Simulation summary

[r2SCAN + T-matrix] 3C-SiC, Sb atom occupying a Si lattice site (Sb_Si), charge state +1 (remark: not checked against measurements; the defect's scattering is probably a little low; a charged defect's resonance can depend on the cell's size): ν_res, lowest resonant scattering frequency of phonons, sharp or broad, from phase shifts = 5.0 THz